DFT results

Task: estimate the transition-state theory on r²SCAN+rVV10 (no better than guessing on published processes) result for the initial uptake of dichlorobis(cyclopentadienyl)hafnium with no inhibitor on clean Cu(111) vs. amorphous TiO2 with 4.1 OH/nm² (precursor partial pressure 10 Pa) (remark: this method missed its lab check on sticking probabilities; first steps on ideal surfaces, not a film's selectivity; one patch of a glass that a learned potential made; the limits are for a further step that takes 1 s or no time; this approach missed its lab check on selectivity; uptake on Cu(111) may be too high; uptake on TiO2 may be too high).
Answer: lower estimate of log10 of the relative uptake rate, Cu(111) vs. TiO2, at T = 150 °C -3.1, lower estimate of log10 of the relative uptake rate, Cu(111) vs. TiO2, at T = 250 °C -4.9, lower estimate of log10 of the relative uptake rate, Cu(111) vs. TiO2, at T = 350 °C -5.3, upper limit of log10 of the uptake rate on Cu(111) over that on TiO2 at 150 °C 0.0, upper limit of log10 of the uptake rate on Cu(111) over that on TiO2 at 250 °C 0.5 and upper limit of log10 of the uptake rate on Cu(111) over that on TiO2 at 350 °C 1.0